Calculated properties

α-cristobalite SiO$_2$(101) with a single-silanol density of 4.9 nm⁻², band of the antisymmetric Si-O stretch of O bonded to Mg and two Si (mixed with the bend of OH bonded to Si; 2 modes per cell) at the reacting site before the step Mg-O-H* + HfCl4 → Mg-O-HfCl3* + HCl (earlier: MgCp2 binds at O-H and loses Cp as CpH, then H2O replaces the grafted group's Cp with OH, releasing CpH), simulation cell of 1.6 nm²; r2SCAN+rVV10 (remark: such values missed their lab check in r2SCAN+rVV10; other bonds also changed, which the equation doesn't show); ν̃_harm of the band's lowest-wavenumber component 977 cm-1; upper end of the band's harmonic frequency range 988 cm-1; band position in the harmonic approximation with the electric vector perpendicular to the surface 987 cm-1; ν̃_harm for in-plane polarised light 979 cm-1
β-Si3N4(10-10) with 4.5 NH2 and 4.5 NH per nm², band of the rock of CH3 bonded to Si (mixed with the antisymmetric Si-C stretch of CH3 bonded to Si; the 2nd highest in wavenumber of 3 such; 2 modes per cell) at the reacting site after the step N-H* + SiMe3(NMe2) → N-SiMe3* + HNMe2, 1.3 nm² cell; r2SCAN+rVV10 (remark: such values missed their lab check in r2SCAN+rVV10; the product may have lower forms); ν̃_harm of the band's lowest-wavenumber component 765 cm-1; upper end of the band's harmonic frequency range 781 cm-1
clean monoclinic HfO$_2$($\bar{1}$11) surface, band of the symmetric C-H stretch of CH3 bonded to Si (the higher in wavenumber of 2 such; 2 modes per cell) at the reacting site after the step SiMe3Cl → SiMe3* + Cl*, simulation cell of 1.3 nm²; r2SCAN+rVV10 (remark: such values missed their lab check in r2SCAN+rVV10; the product may have lower forms); ν̃_harm of the band's lowest-wavenumber component 2999 cm-1; upper end of the band's harmonic frequency range 3013 cm-1